## CuMgAlSe3 in Cm
HSE06 results
calculated direct gap E_g^dir: 1.91 eV
calculated density: 4.16 g/cc
ΔE vs. competing phases: 26 meV/atom

## NaIn(CO3)2 in P2/c
HSE06 results
calculated direct gap E_g^dir: 5.17 eV
calculated density: 3.62 g/cc